First-principles data

An O atom (bonded to 4 In; 3.30 Å from the defect) at an O vacancy (charge +2; the missing O was bonded to 2 In and 1 Zn; nearest metals In at 2.1 Å, Zn at 2.2 Å, In at 2.6 Å, In at 3.3 Å and In at 3.4 Å) in amorphous phase of In-Ga-Zn-O with 10:1:1 cation stoichiometry was studied in r2SCAN (remark: such values missed their lab check; a learned potential made the glass), where its ¹⁷O quadrupole coupling C_Q (eQV_zz/h) equals 2.53 MHz and its electric field gradient asymmetry parameter equals 0.19.
An O atom (bonded to 2 In and 1 Ga at 1.85 to 2.35 Å) in low-density a-InGaZnO4 (ρ = 5.53 g/cm³) (quenched sample no. 5, free of defects) was studied in r2SCAN with semicore states (remark: such values missed their lab check; a learned potential made the glass), where its ¹⁷O quadrupole coupling C_Q (eQV_zz/h) equals 6.02 MHz.
An O atom (bonded to 2 Ga and 1 Zn at 1.82 to 1.96 Å) in non-crystalline Ga-Zn oxide of metal composition Ga:Zn = 5:1 (quenched sample no. 1, free of defects) was studied in HSE06 on r2SCAN geometries (remark: such values missed their lab check; a learned potential made the glass), where its ¹⁷O quadrupole coupling C_Q (eQV_zz/h) equals 4.71 MHz.
Within HSE06 on r2SCAN geometries, an O atom (bonded to 3 In at 2.09 to 2.15 Å) in am-In2O3 (quenched sample no. 3, free of defects) (remark: such values missed their lab check; a learned potential made the glass) is found to have a ¹⁷O quadrupole coupling C_Q (eQV_zz/h) of 5.21 MHz.
Within HSE06 on r2SCAN geometries, an O atom (neighbours Ga at 1.90 Å (which has 3 O), Zn at 1.94 Å (4 O), In at 2.13 Å (5 O); 1.94 Å from the defect) at an O vacancy (charge 0; the missing O was bonded to 2 In, 1 Ga and 1 Zn; nearest metals Ga at 1.6 Å, In at 1.7 Å, Zn at 2.1 Å, In at 2.5 Å and In at 3.5 Å) in amorphous In-Ga-Zn oxide (In:Ga:Zn = 2:3:1) (remark: such values missed their lab check; a learned potential made the glass) is found to have a ¹⁷O quadrupole coupling C_Q (eQV_zz/h) of 4.63 MHz and an electric field gradient asymmetry parameter of 0.64.
An O atom (bonded to 1 In and 3 Zn; 3.60 Å from the defect) at an O vacancy holding one H (charge -1; as H on metal; the missing O was bonded to 2 In and 2 Zn; nearest metals Ga at 1.6 Å, In at 1.6 Å, Zn at 2.1 Å, Ga at 3.2 Å and Zn at 3.4 Å) in amorphous phase of In-Ga-Zn-O with 3:1:1 cation stoichiometry was studied in r2SCAN (remark: such values missed their lab check; a learned potential made the glass; it may ionize in a larger cell; metals trap two of the electrons, and in HSE06 such forms are almost never as stable as charge +1; the sign means little, as η is near 1), where its ¹⁷O quadrupole coupling C_Q (eQV_zz/h) equals -0.91 MHz and its electric field gradient asymmetry parameter equals 0.98.
Within r2SCAN, an O atom (bonded to 2 In and 2 Zn; 3.56 Å from the defect) at interstitial H (charge -1; as H on metal; nearest metals Zn at 1.7 Å, In at 1.9 Å, Ga at 2.9 Å, Zn at 3.4 Å and Zn at 3.5 Å) in amorphous phase of In-Ga-Zn-O with 1:1:2 cation stoichiometry (remark: such values missed their lab check; a learned potential made the glass; usually not the lowest form at this charge) is found to have a ¹⁷O quadrupole coupling C_Q (eQV_zz/h) of 1.55 MHz and an electric field gradient asymmetry parameter of 0.59.
Within r2SCAN, an O atom (bonded to 1 Ga and 2 Zn; 2.90 Å from the defect) (the higher in coupling of 2 such) at an O vacancy holding one H (charge -1; as H on metal; the missing O was bonded to 1 Ga and 2 Zn; nearest metals Zn at 1.8 Å, Zn at 2.1 Å, Zn at 2.7 Å, Zn at 2.7 Å and Ga at 2.9 Å) in amorphous Ga-Zn oxide (Ga:Zn = 1:5) (remark: such values missed their lab check; a learned potential made the glass; metals trap two of the electrons, and in HSE06 such forms are almost never as stable as charge +1; the sign means little, as η is near 1) is found to have a ¹⁷O quadrupole coupling C_Q (eQV_zz/h) of 4.55 MHz and an electric field gradient asymmetry parameter of 0.95.
Within r2SCAN with semicore states, an O atom (bonded to 2 In and 2 Zn at 1.93 to 2.25 Å) in non-crystalline In-Zn oxide of metal composition In:Zn = 1:3 (quenched sample no. 1, free of defects) (remark: such values missed their lab check; a learned potential made the glass; the sign means little, as η is near 1) is found to have a ¹⁷O quadrupole coupling C_Q (eQV_zz/h) of -2.05 MHz.
An O atom (bonded to 1 Ga and 3 Zn; 2.89 Å from the defect) at an O vacancy holding one H (charge +1; as H on metal; the missing O was bonded to 4 Zn; nearest metals Zn at 1.8 Å, Zn at 2.0 Å, Zn at 2.5 Å, Zn at 3.0 Å and Ga at 3.0 Å) in non-crystalline Ga-Zn oxide of metal composition Ga:Zn = 1:2 was studied in LAK on r2SCAN geometries (remark: such values missed their lab check; a learned potential made the glass), where its ¹⁷O quadrupole coupling C_Q (eQV_zz/h) equals 1.89 MHz.
An O atom (bonded to 1 In and 2 Ga; to 2 In and 2 Ga without the defect; 3.32 Å from the defect) at an O vacancy (charge +2; the missing O was bonded to 2 In, 1 Ga and 1 Zn; nearest metals Zn at 1.9 Å, Ga at 2.0 Å, In at 2.4 Å, In at 2.6 Å and Ga at 3.3 Å) in amorphous In-Ga-Zn oxide (In:Ga:Zn = 2:1:2) was studied in LAK on r2SCAN geometries (remark: such values missed their lab check; a learned potential made the glass), where its ¹⁷O quadrupole coupling C_Q (eQV_zz/h) equals 4.32 MHz.
Within r2SCAN, an O atom (bonded to 3 Ga; to 2 Ga without the defect; 3.22 Å from the defect) at interstitial H (charge -1; as H on metal; nearest metals Ga at 1.7 Å, Ga at 1.8 Å, Ga at 3.2 Å, Ga at 3.3 Å and Ga at 3.6 Å) in amorphous Ga-Zn oxide (Ga:Zn = 2:1) (remark: such values missed their lab check; a learned potential made the glass; usually not the lowest form at this charge; includes a lasting rearrangement of the glass) is found to have a ¹⁷O quadrupole coupling C_Q (eQV_zz/h) of 5.47 MHz and an electric field gradient asymmetry parameter of 0.50.